1. La₂TiCoO₆ in Fm-3m, no. 225, at 4 GPa: TPSS magnetic moment 0.10 μB per atom
2. CuInSn₂ in P-3m1, no. 164: PET-OMat-S (machine-learned potential) (remark: without LO-TO splitting) ω_max(Γ) 154 cm-1
3. HfTi3O8 in Pmmm: DFT-PBEsol atomic volume 9.5 Å³ per atom
4. Si₃CSn₂ in P3m1, no. 156, +4.5% biaxial strain in the (0001) plane: rev-vdW-DF2 DOS within ~0.2 eV of E_F 0.094 states/eV per atom, strain energy per atom 40.06 meV atom⁻¹, average in-plane stress (tensile positive) 6.333 GPa
5. ZnAuAlO₄ in R3m, no. 160: DFT (LDA) atomic volume 11.0 Å³ per atom
6. Ni₃Ag₃Al₂ in Pmm2, no. 25, -1% biaxial strain in the (001) plane: DFT-PBE atomic volume 14.1 Å³ per atom
7. YNbO4 in P-4m2, at 12 GPa: DFT-PBEsol (remark: doubtful) direction-averaged hole mass m_h (harmonic mean) 1.349 m_0
8. W₄Mo₃N₇ in P-6m2, no. 187, +2.4% biaxial strain in the (11-20) plane: DFT-PBEsol DOS within ~0.4 eV of E_F 0.565 states/eV per atom, strain energy per atom 27.15 meV atom⁻¹, average in-plane stress (tensile positive) 17.47 GPa
9. In₂Ga₅As₂Sb₅ in Cm, no. 8: DFT-r2SCAN (remark: doubtful: it includes the strain energy of another functional's geometry) formation energy from the elements -0.26 eV atom⁻¹
10. Cu₃TeS₃Cl in R3m, no. 160: DFT-PBE lowest ω_opt(Γ) (< 0 if imaginary) 54.67 cm-1
11. MoCrNi₂ in P4/mmm, no. 123, -2.4% biaxial strain in the (001) plane: DFT-PBE (remark: doubtful) (001) out-of-plane strain 2.465 %
12. Ti₂NbVS₈ in Pmmm, no. 47: DFT-PBE calculated band gap E_g 0.00 eV